Calculated properties

compound	symmetry	case	functional	remark	result
cassiterite (SnO2)	-	N–N defect pair (N(O)–N(O)), charge -1, spin 1/2, about Cs symmetry, nucleus: N with 3 Sn at 2.01 to 2.02 Å, part of the defect, 3.32 Å from the atom with the most spin	r2SCAN on HSE06 geometries	-	¹⁴N nuclear quadrupole coupling constant -2.90 MHz; spin-up minus spin-down electron count in the atom's Voronoi cell 0.087 electrons
a shorted capacitor of polar (Pca21) ZrO2 (001) between Cr(110) electrodes	-	8 cation planes thick, bcc Cr strained to fit the film, abrupt single-domain model, polarization counted from cubic fluorite	r2SCAN+rVV10	not checked against measurements	E⊥ in the film (normal to the film plane, negative if opposing P) -1.1 MV/cm
corundum (Al2O3)	-	F–Mg defect pair (F(O)–Mg(Al)), charge -1, spin 1/2, about C1 symmetry, nucleus: O with 4 Al at 1.86 to 1.99 Å, 1.9 Å from the atom with the most spin	DFT-HSE06	this charge is never the stable one	integrated p spin density inside the atomic PAW sphere 0.013 electrons
second transition structure in the aqueous cleavage of the silicon-silicon bond of SiF3-SiH2SiH3 (a cluster model of silicon) by water	-	3 further explicit waters, in pure water, associative path; at this point: Si-Si breaks and 3 H transfers	B3LYP-D4/C-PCM	-	distance between the central Si and the leaving Si 3.256 Å; magnitude of the imaginary wavenumber 147 cm⁻¹
interstitial Si near the interface of HfO2/SiO2 on Si(001)	-	2.6 Å into the amorphous SiO2 from interface 1, the upper (001) face of Si against SiO2, bonded to 2 O at charge +2, bonded to 1 O + 2 Si at charge -2, Fermi level at the VBM of Si, against Si	DFT-HSE06	one site in one model; not checked against measurements	formation energy for a defect charge of +1 2.56 eV
gaseous C(OH)2	-	name: dihydroxocarbon	binary-encounter-Bethe (BEB) theory on G0W0 levels//ωB97X-D3(BJ)	this method missed its lab check	peak total electron-impact ionisation cross-section 5.75 Å²
the reactant complex of the gas-phase protolysis Mo(NH2)3Cl + NH3 → Mo(NH2)4 + HCl	-	triplet	PW6B95-D3(BJ)//ωB97X-D3(BJ)	not checked against measurements	ΔH_298 with respect to the isolated reactants -78.3 kJ mol⁻¹
one Si atom on free-standing monolayer h-BN with a single B vacancy	-	-	r2SCAN+rVV10	r2SCAN+rVV10 missed the one such barrier measured; only between two bound sites, not for getting free; leaving the opening costs more	penetration barrier through the sheet from the landing site 2.26 eV
amorphous In-Ga-O with In:Ga = 1:5	-	O atom (bonded to 3 Ga at 1.80 to 2.00 Å), quenched structure 7, no defects	DFT-r2SCAN	such values missed their lab check; a learned potential made the glass	oxygen-17 quadrupolar coupling C_Q 5.32 MHz; electric field gradient asymmetry parameter 0.22
bare TiN(100)	-	C atom (in C9H24N3Zr; bonded to 2 H, N and C; C-N 1.45 Å, C-C 1.53 Å; one of 2 alike) of the adsorbed product of the step Zr(NEtMe)4 → Zr(NEtMe)3* + NEtMe*, coverage 0.86 per nm²	r2SCAN ΔSCF on r2SCAN+rVV10 geometries	its lab check passed, but had no case like this; the product may have lower forms; the hole is probably overscreened in this small cell	C 1s BE (vs. EF, one-point calibration to experiment) 286.62 eV
Ga-site Cu near the a-Al2O3/a-InGa3Zn2O8 interface	-	site in the amorphous InGa3Zn2O8 film, 0.4 Å off interface 1, CN = 4 (O)	HISS	one site in one model; a metastable level in HSE06; the glass itself may hold the carrier; includes a wider rearrangement of the stack; involves a charge at which the stack's own anions bond to each other; not converged with the cell's size; an unsure charge correction; a broken-symmetry spin state; its depth differs with its charge	(+4/+3) charge transition level above the a-InGa3Zn2O8 VBM 3.65 eV
amorphous Si2N2O with 1.7 NH2, 3.4 OH and 3.4 NH per nm²	-	etch step (*NH)(*O)SiF2 + HF(g) + HF(g) → (*NH)SiF3 + *OH + HF(g) (HF breaking the Si-O back bond, with a second HF as the proton's relay; once the site has reacted with 1 HF), at the Si that starts bonded to F at 1.58, F at 1.60, O at 1.62 and N at 1.68 Å, whose 1.62 Å bond breaks, 1.18 nm² cell	HSE06-D3(BJ)//r2SCAN+rVV10	r2SCAN+rVV10 missed its lab check on barriers; a higher saddle may lie on the way; its edge-sharing tetrahedra may be unusually reactive; one patch of a glass that a learned potential made; one site of one small amorphous model; the saddle covers only a later part of the step; the saddle covers only part of the step; the surface is metastable, as it has a lower form	reverse barrier from the adsorbed products 1.34 eV
Ge(111), with one H on each top Ge atom	-	etch step (*Ge)GeH3 → *GeH + GeH2(g) (GeH2 leaving), 1.25 nm² cell	r2SCAN+rVV10	-	Ge–H distance of the newly created bond at the product geometry 1.54 Å
SiH3N(CH3)2 + CF3 → SiH3N(CH2)(CH3) + CHF3 (abstraction, gas phase)	-	-	PW6B95-D3(BJ)//ωB97X-D3(BJ)	-	ΔrH(298 K) -59.2 kJ mol⁻¹
In-Ga-Zn oxide (amorphous, 1:3:6 metal atomic ratio)	-	Zn atom (bonded to 4 O; 3.13 Å from the defect) at an O vacancy (charge +2; the missing O was bonded to 3 In and 1 Zn; nearest metals Zn at 2.4 Å, In at 2.4 Å, In at 2.5 Å, In at 2.7 Å and In at 2.9 Å)	LAK on r2SCAN geometries	such values missed their lab check; a learned potential made the glass; includes a lasting rearrangement of the glass	⁶⁷Zn NMR quadrupolar coupling parameter C_Q 26.0 MHz
hexagonal La2O3	P-3m1	Al on La's site next to Al on La's site, charge 0, Ci but nearly C2h symmetry, atom: one of the defect's two Al, with 4 O and 1 Al as neighbours	DFT-r2SCAN	-	largest eigenvalue of the on-site force-constant matrix (all other atoms held fixed) 28.8 eV/Å²; middle eigenvalue of the on-site force-constant matrix with all other atoms held fixed 27.5 eV/Å²; on-site IFC (softest axis, other atoms fixed) 16.3 eV/Å²
wurtzite GaN	#186	B–Cd defect pair (B(Ga)–Cd(Ga)), charge -1, C1 symmetry, local vibrational mode: the 5th highest of 7, in a phonon gap	DFT-r2SCAN	its lab check passed, but had no case like this	¹¹B→¹⁰B isotope shift of the harmonic frequency for the defect's B atom 4.3 cm⁻¹
the bcc W(001) / 3.3 O atoms per nm² / bcc W(001) junction	-	listed from the bottom up, close-packed rows parallel	DFT-r2SCAN	this method missed its lab check; an idealized interface; it has moments that may be an artifact	work of separation for the easiest cleavage plane 6.53 J/m^2
amorphous In-Zn-O with In:Zn = 1:2	-	H atom (neighbours Zn at 1.67 Å (which has 4 O), Zn at 1.96 Å (4 O), In at 1.96 Å (6 O); nearest O at 2.34 and 2.43 Å) at interstitial H (charge -1; as H on metal; nearest metals Zn at 1.7 Å, Zn at 2.0 Å, In at 2.0 Å, In at 2.8 Å and Zn at 3.3 Å)	LAK on r2SCAN geometries	such values missed their lab check, which had only other elements; a learned potential made the glass; it may ionize in a larger cell; usually not the lowest form at this charge	²H quadrupole coupling C_Q (eQV_zz/h) 0.046 MHz; electric field gradient asymmetry parameter 0.79
P-4m2 phase of Si3Ge with magnesium substituted for 6.25% of its germanium atoms (7.5×10²⁰ dopants per cm³)	-	ordered alloy host, periodically repeated neutral impurities of -42m point symmetry, r2SCAN lattice of the dopant-free host	DFT-r2SCAN	not checked against measurements; the moment in the relaxation may come from a coarse k-mesh	net magnetisation per impurity atom 0.67 μB
Ru	#194	defect pair of molybdenum and off-center fluorine, each replacing one ruthenium atom,, supercell of 96 sites, pair distance 2.08 Å, ideal sites 2.65 Å apart, 2 shared host neighbours, F with 2 neighbouring Ru	DFT-r2SCAN	-	d_min(F-Ru) 2.15 Å; off-center displacement of F 0.80 Å
B1 MgO	-	B–H defect pair (B(Mg)–H(i)), charge +1, spin 1/2, about Cs symmetry, nucleus: B with 3 O at 1.47 to 1.51 Å, 1 H at 1.56 Å and 3 Mg at 2.49 to 2.52 Å, part of the defect and with the most spin	DFT-HSE06	this charge is never the stable one	nuclear quadrupole coupling constant of ¹¹B -0.67 MHz; asymmetry parameter η 0.01; spin-up minus spin-down electron count in the atom's Voronoi cell 0.334 electrons; s-orbital spin population in the atom's PAW sphere 0.073 electrons; integrated p spin density inside the atomic PAW sphere 0.219 electrons
the reactant complex of the gas-phase ligand exchange SiH2ClCH3 + AlH3 → SiH3Cl + AlH2(CH3)	-	singlet	ωB97X-D3(BJ)	-	Si-C bond length (bond that breaks during the reaction) 1.85 Å; Mayer bond order of the Si–C bond broken in the reaction 1.16; Al-H bond length (bond that breaks during the reaction) 1.60 Å; Mayer bond order of the Al–H bond broken in the reaction 0.92; distance between the Si and H atoms that become bonded in the reaction 3.05 Å; Mayer bond order of the Si–H bond formed in the reaction 0.02
monoclinic ZrO2	-	Cr on the Zr site (Cr(Zr)), charge -1, spin 3/2, about C1 symmetry, nucleus: Zr with 7 O at 2.05 to 2.31 Å, 3.3 Å from the atom with the most spin	DFT-HSE06	-	spin-up minus spin-down electron count in the atom's Voronoi cell 0.004 electrons; s-orbital spin population in the atom's PAW sphere 0.001 electrons; d-projected spin magnetization within the atom's PAW sphere 0.003 electrons
Au_2 cluster supported on a MoSe2 monolayer	-	lowest-energy 3D or upright configuration	r2SCAN+rVV10	-	closest Au···Au contact within the cluster 2.48 Å; shortest adsorbate–Se(surface) distance 2.39 Å; net Bader charge of the cluster -0.19 e; ms of the cluster (Hirshfeld, net) 0.0 μB; E_adh (vs. isolated cluster at its as-adsorbed geometry, positive if bound) 1.45 eV
oxygen vacancy (V_O) in the vicinity of the HfO2/Si(001) interface	-	1.0 Å into the amorphous HfO2 from interface 2, the lower (001) face of Si against HfO2, total charge 0, reaction: the O vacancy + H2 → 2 H on its cations	HISS + transition-state theory with a kT/h prefactor	one path at one site in one model; the H2 is bound to the site; may include a change elsewhere in the stack; not checked against measurements	log10 kr (s⁻¹, ZPE-corrected, T = 125 °C) -5.3; log10 kr (s⁻¹, ZPE-corrected, T = 400 °C) 2.4
bare RuAl(110) surface	-	ordered monolayer of the amine C8H19N (R-NH2 → RNH2*, R = octyl), 2-molecule cell, 5.32 molecules/nm²	optB88-vdW on rev-vdW-DF2 geometries	this kind of calculation missed its lab check; r2SCAN+rVV10's magnetism here may be an artefact; such changes were mostly too negative; noisy by about 0.05 eV; its size may be too small, as electrons may leak into the layer	WF shift vs. uncoated substrate -3.15 eV
an As vacancy near the interface of Al2O3 on Ga-terminated GaAs(001)	-	1.7 Å into the GaAs from interface 1, the upper cation-terminated (001) face of GaAs against Al2O3, at a site bonded to 4 Ga	DFT-HSE06	one site in one model; one charge is only metastable; the defect moves or rebonds away from this site; includes a wider rearrangement of the stack; not converged with the cell's size; this method missed its lab check	+3/+2 trap level above the GaAs valence band edge -0.43 eV; Ec − E(+3/+2), GaAs 1.68 eV; (+3/+2) charge transition level above the a-Al2O3 VBM 2.33 eV; Ec − E(+3/+2), amorphous Al2O3 3.11 eV; -1/-2 trap level above the GaAs valence band edge 1.50 eV; Ec − E(-1/-2), GaAs -0.25 eV
bixbyite In2O3	Ia-3	Ga on In's site next to N on O's site, charge 0, spin 1/2, on the In site with 6 O at a mean 2.19 Å, about C1 symmetry, nucleus: O with 4 In at 2.15 to 2.22 Å, 2.88 Å from the atom with the most spin	DFT-HSE06	-	smallest-magnitude principal value of the ¹⁷O hyperfine tensor -2.72 MHz; intermediate-magnitude principal value of the ¹⁷O hyperfine tensor -3.08 MHz; ¹⁷O principal hyperfine coupling constant (largest in magnitude) -18.5 MHz; core correction A1c to the ¹⁷O Fermi-contact hyperfine coupling 4.09 MHz
the gas-phase ion-pair formation e⁻ + ZrCl2(NEtMe) → ZrCl(NEtMe)⁺ (rearranged) + Cl⁻ + e⁻	-	-	CCSD(T)//ωB97X-D3(BJ)	not checked against measurements	thermodynamic threshold energy at 0 K 7.72 eV
bare GaAs(110) surface	-	surface As atom (bonded to 3 Ga, and to Ta of the adsorbate; 0.1 Å below the adsorbate-free surface's top heavy atom) beside intact adsorbed Ta(NMe2)5, 0.74 nm⁻² coverage	r2SCAN on r2SCAN+rVV10 geometries	-	ground-state partial charge on As from Bader analysis -0.81 e; As Bader charge (core-hole state, incl. hole charge) -0.81 e
the reaction Ir(Me-amd)(CO)2* → Ir(Me-amd)(CO)* + CO* on Ir(111) precovered with 7.4 O per nm²	-	1.61 nm² cell, Me-amd: N,N'-dimethylacetamidinate	r2SCAN+rVV10//rev-vdW-DF2	the same calculation in rev-vdW-DF2 missed its lab check on clean surfaces' barriers; the barrier may be too high, as the path starts above the reactants' lowest state	ETS − EIS, with the adsorbed reactant as initial state 0.57 eV; saddle-point energy with respect to the gaseous reactant -2.43 eV; transition-state destabilisation relative to the clean surface, both energies referenced to the gas (positive = less stable) 1.56 eV